Simulation summary

| Crystal | Space group | Case | Functional | Remark | Result |
|---|---|---|---|---|---|
| baddeleyite-type hafnium dioxide | - | La<sub>Hf</sub>-N<sub>O</sub>, charge -1, spin 1/2, on the O site with 4 Hf at a mean 2.20 Å, about C1 symmetry, nucleus: O with 4 Hf at 2.11 to 2.32 Å, 2.58 Å from the atom with the most spin | PBEsol on HSE06 geometries | this charge is never the stable one | a<sub>iso</sub>(¹⁷O) -13.3 MHz; anisotropic ¹⁷O hyperfine coupling constant b (A∥ = a + 2b) -7.10 MHz; C<sub>Q</sub>(¹⁷O) -0.82 MHz; spin density integrated over the atom's Voronoi cell 0.044 electrons |
| one Sr adatom on free-standing monolayer h-BN with a four-atom hole (one N and its three neighbours) whose 6 rim atoms each carry one H | - | - | r2SCAN+rVV10 | this method missed its lab check | E<sub>sheet</sub> + E<sub>free</sub> atom − E<sub>sheet</sub>+atom at the most stable site 0.33 eV; ΔE<sub>TS</sub> for atom permeation, referenced to the gas-phase atom 1.11 eV; energy relative to bulk Sr at its deepest site 1.64 eV; formation energy of the pass-through transition state, referenced to bulk Sr 3.09 eV; energy of the most strongly bound site measured from the adatom state on the pristine sheet -0.11 eV; transition-state energy for passing through the sheet, relative to an adatom on the pristine sheet 1.33 eV |
| amorphous ternary oxide containing indium and zinc in a mole ratio of 1 to 1 | - | O atom (bonded to 3 In; 1.71 Å from the defect) at interstitial H (charge +1; as a hydroxyl; nearest metals Zn at 2.5 Å, Zn at 2.5 Å, In at 2.7 Å, In at 3.0 Å and In at 3.0 Å) | HSE06 on r2SCAN geometries | such values missed their lab check; a learned potential made the glass | C_Q(¹⁷O) 3.94 MHz |
| GaAl3P4 | P-43m | F on P's site, an ordered alloy, with the pure elements as reservoirs | HSE06 | not checked against measurements | formation energy with the Fermi level at midgap -0.96 eV; preferred defect charge q with the electron chemical potential at mid-gap 0.00 e; defect formation energy ΔH<sub>D</sub>,q (q = +2, E<sub>F</sub> = E<sub>V</sub>) -3.12 eV; defect formation energy ΔH<sub>D</sub>,q (q = 0, E<sub>F</sub> = E<sub>V</sub>) -0.96 eV |